Computed values

In experiments on MoC (phase not stated), the formation enthalpy is -8.368 kJ/mol (298 K). r2SCAN meta-GGA predicts that molybdenum monocarbide (MoC) [P63/mmc] has a formation energy from the elements of -0.05 eV/atom. rMS-RPBEl gives Sb2TeSeS [C2/m] (remark: doubtful: it includes the strain energy of another functional's geometry) a formation energy from the elements of -0.13 eV/atom. r2SCAN meta-GGA gives Ti3NbO8 [Cmmm] a formation energy from the elements of -2.95 eV/atom. PET-OMat-S (machine-learned potential) predicts that Ag2Ga2SSe3 [P1] (ordered P1 structure with 58% unlike-atom pairs) has a formation energy from the elements of -0.41 eV/atom. MS-B86bl gives Ag2CuAu9 [C2/m] (remark: doubtful: it includes the strain energy of another functional's geometry) a formation energy from the elements of -0.04 eV/atom. GGA-PBEsol gives Ti6Si2BC [C2/m] a formation energy from the elements of -0.74 eV/atom. GGA-PBEsol predicts that Na3CrO4 [I-42m] has a formation energy from the elements of -1.83 eV/atom. DFT-LDA predicts that AlB2-type tungsten diboride [P6/mmm] (remark: doubtful: it includes the strain energy of another functional's geometry) has a formation energy from the elements of -0.14 eV/atom. SOGGA gives MgCrMn2B4 [Pmmm] (remark: doubtful: it includes the strain energy of another functional's geometry) a formation energy from the elements of -0.44 eV/atom. GGA-PBEsol predicts that MnRu5Si4 [P4/mmm] (remark: not the ground state) has a formation energy from the elements of -0.58 eV/atom. DFT-LDA gives Ag2HgSiS2Se2 [Fmm2] a formation energy from the elements of -0.31 eV/atom. r2SCAN meta-GGA predicts that NaAs3O4Br2 [Amm2] has a formation energy from the elements of -1.11 eV/atom. r2SCAN+D3(BJ)-ATM+SOC gives Sc4SnPTe2 [P2/m] (remark: doubtful: it includes the strain energy of another functional's geometry) a formation energy from the elements of -1.30 eV/atom. HSE06 hybrid DFT predicts that GeSiO3 [P2/c] (remark: doubtful: it includes the strain energy of another functional's geometry) has a formation energy from the elements of -2.15 eV/atom. GGA-PBEsol predicts that YGa12 [Fm-3m] has a formation energy from the elements of 0.08 eV/atom. r2SCAN meta-GGA gives Ta2CrAg [P4/mmm] a formation energy from the elements of 0.28 eV/atom. DFT-LDA gives Zr2Ga3 [Cmcm] (remark: doubtful: it includes the strain energy of another functional's geometry) a formation energy from the elements of -0.62 eV/atom. SevenNet-0 (machine-learned potential) gives Ca2TaIr4Si3 [P-4m2] a formation energy from the elements of -0.82 eV/atom. PET-OMAD-S (machine-learned potential) predicts that Ag2HfS2Se [C2/m] has a formation energy from the elements of -0.73 eV/atom. HSE06 hybrid DFT gives MoAg [R-3m] (remark: doubtful: it includes the strain energy of another functional's geometry) a formation energy from the elements of 0.65 eV/atom. MS1 gives Fe4CoPd3 [P4/mmm] (remark: doubtful: it includes the strain energy of another functional's geometry) a formation energy from the elements of -0.16 eV/atom. HSE06 hybrid DFT predicts that TaMo [C2/m] has a formation energy from the elements of -0.19 eV/atom. r2SCAN meta-GGA predicts that Mg2LaInSi [I4mm] has a formation energy from the elements of -0.46 eV/atom. MS-PBEl gives B7Bi3As2Sb2 [R3m] (remark: doubtful: it includes the strain energy of another functional's geometry) a formation energy from the elements of 0.51 eV/atom.